With rev-vdW-DF2, we obtain for NH adsorbed on Mo(321) precovered with 14.4 NH per nm² (1.11 nm² cell) (remark: the search may have missed a lower arrangement of the layer) a shortest N-Mo distance (adsorbate N, surface Mo) of 1.97 angstrom and a N–H bond length in the adsorbate of 1.03 angstrom.